Crystal; Space group; Case; Method; Remark; Result; observed
Bi2Te3-type indium(III) telluride; -; -; AM05+SOC; -; N(E) within ~0.2 eV of EF 0.318 states/eV per atom; -
TiV2S4Se2; P-3m1; -; rVV10; -; lowest optical phonon frequency at Γ (imaginary shown as negative) 25.65 cm⁻¹; -
MgCu2SiSe4; Pmn21; -; HISS+SOC; -; theoretical bandgap energy 2.58 eV; -
Ga3B2Sb5; Imm2, No. 44; -; DFT-LDA; doubtful: it includes the strain energy of another functional's geometry; E_form 0.16 eV atom⁻¹; -
Co2NbSi2; I4/mmm; on the lattice of Co2HfSi2; GGA-PBEsol; without LO-TO splitting; highest-frequency Γ mode without LO–TO splitting 540 cm⁻¹; -
tungsten dioxide; Fm-3m, No. 225; -; GAM; -; "N(E) within ~0.2 eV of EF 1.740 states/eV per atom; average electron speed at the Fermi level 1.671 10⁵ m/s"; -
LaNiCuZn; R3m; -; r²SCAN; -; average volume per atom 18.6 A^3/atom; -
AlGa3N2P2; P3m1, No. 156; -; PET-OMat-S (machine-learned potential); -; average volume per atom 16.0 A^3/atom; -
In2AgAsS2; I-4m2, No. 119; -; r²SCAN; -; theoretical bandgap energy 0.25 eV; -
Ni2SrB2N; I4/mmm, No. 139; using the SrRh2B2N cell parameters; MS2; -; theoretical bandgap energy 0.00 eV; -
MgCr2SnO6; R3; on the lattice of MnCr2SnO6; GGA-PBEsol; -; lowest optical phonon frequency at Γ (imaginary shown as negative) 187.2 cm⁻¹; -
AlB3N4; P-4m2; -; optB86b-vdW; -; average volume per atom 7.0 A^3/atom; -
PtCa2O4; Cmmm, No. 65; -; SevenNet-l3i5 (machine-learned potential); -; "isotropic shear modulus μ (Hill approximation) 48.84 GPa; Young's modulus E in the Hill approximation 125.3 GPa; isotropic Poisson ratio (VRH) 0.282; polycrystalline longitudinal elastic wave velocity vl 5.450 km/s; S-wave velocity of the polycrystalline material 3.001 km/s; Debye temperature (elastic) 405.2 K"; -
InCu4Sc; F-43m, No. 216; +2.4% uniaxial deformation along [001], cell otherwise fixed; HSE; -; "N(E) within ~0.2 eV of EF 0.077 states/eV per atom; strain-induced change in total energy 4.357 meV/atom; uniaxial tensile stress (negative in compression) 3.910 GPa"; -
cadmium titanate; Cmc21, No. 36; -; r²SCAN; -; E_form -2.43 eV atom⁻¹; CdTiO3 (phase not stated): formation enthalpy -1231.8 kJ/mol, or -2.5535 eV/atom (298 K)
GaInAsP; P-4m2, No. 115; +0.75% [001] uniaxial strain; r2SCAN-L; -; average volume per atom 24.3 A^3/atom; -
In2Te; Cmcm, No. 63; biaxial ε∥ = +1%, (100) plane; optB88-vdW; -; N(E) within ~0.2 eV of EF 0.410 states/eV per atom; -
Pb4SiGe3; R3m, No. 160; -; r²SCAN; -; N(E) within ~0.2 eV of EF 0.374 states/eV per atom; -
HgMgSe2; I-42d, No. 122; -; DFT-LDA; without LO-TO splitting; highest-frequency Γ mode without LO–TO splitting 305 cm⁻¹; -
LiSeSbS; Pm, No. 6; [001], [010] shear strain component = +1.5%; DFT-LDA; doubtful: the gap is so narrow that the bands may be crossed or inverted; theoretical minimum direct band gap 0.098 eV; -
Ta4ZrTi3Si4; C2/m; -; PET-OMat-S (machine-learned potential); -; "S-wave velocity of the polycrystalline material 3.099 km/s; Debye temperature (elastic) 405.6 K"; -
Ti2In; Cmcm; -2.25% biaxial strain in the (001) plane; HSEsol; -; "N(E) within ~0.2 eV of EF 0.457 states/eV per atom; strain-induced change in total energy 17.87 meV/atom; average in-plane normal stress (+ tensile, − compressive) -7.577 GPa"; -
In2SeI4; I4/mmm; -; rev-vdW-DF2; -; theoretical minimum direct band gap 0.938 eV; -
Zn2ZrHf; P4/mmm, No. 123; -; r²SCAN; -; "λ 0.092; mean free path of electrons at 300 K 20.98 nm"; -
GaIn3SbAs3; Amm2, No. 38; -; SevenNet-0 (machine-learned potential); without LO-TO splitting; highest-frequency Γ mode without LO–TO splitting 192 cm⁻¹; -
W5VN6; P-6m2; -; GGA-PBEsol; -; room-temperature resistivity 34.2 uOhm cm; -
Ga2In2AsSb3; Pmm2, No. 25; -; PET-OMat-S (machine-learned potential); -; average volume per atom 31.5 A^3/atom; -
CaBa3Te4; P4/mmm, No. 123; -; r²SCAN; -; E_form -2.03 eV atom⁻¹; -
H5NCl2; Imm2, No. 44; pressurized to 4 GPa; HSE06+BSE; -; "binding energy of the lowest zero-momentum exciton 1.168 eV; energy of the first bright exciton 6.265 eV; refractive index at 589 nm including excitonic effects 1.759"; -
AlSiCN; P3m1; -1.5% biaxial strain in the (11-20) plane; HSE12s; -; theoretical bandgap energy 4.47 eV; -
Ru5PdTa2Si4; I4/mmm, No. 139; -; PET-MAD-S 1.6 (machine-learned potential); -; E_form -0.53 eV atom⁻¹; -
MgGeP2; I-42d; +2.4% uniaxial strain along [001], other dimensions held; GGA-PBEsol; without LO-TO splitting; highest-frequency Γ mode without LO–TO splitting 370 cm⁻¹; -